Simulation summary

Task: estimate the GGA-PBEsol result for Fe2AsI (space group P-6m2, No. 187) (remark: without LO-TO splitting).
Answer: top optical phonon 311 cm-1

Task: estimate the DFT-LDA result for the (100) Fe2Ni3 surface (space group C2/m, No. 12) (7.1 Å thick film).
Answer: mean distance to the nearest neighbour 2.366 Å, distance between the film's outermost nuclei 6.105 Å and shortest distance between two atoms 2.344 Å